First-principles data

crystal, system, theory, remark, result
"NH adsorbed on TiN(111), with a full layer of NH in the places of the next N", "coverage 1.08 per nm², intact", RPBE, an idealized termination; a bond of the surface opens, shortest bond from adsorbate N to surface Ti 1.72 Å
"HNMe2 adsorbed on chlorinated rutile TiO2(110), with 2.6 terminal Cl and 2.6 bridging Cl per nm²", "intact molecule, surface coverage 0.87 nm^-2", r²SCAN+rVV10, -, "shortest bond from adsorbate N to surface Ti 2.28 Å; shortest hydrogen bond donated by the adsorbate's N-H group, H···Cl distance 2.58 Å; largest adsorption-induced change in C-N bond length 0.034 Å; largest adsorption-induced change in C-H bond length -0.010 Å; largest adsorption-induced change in N-H bond length 0.010 Å"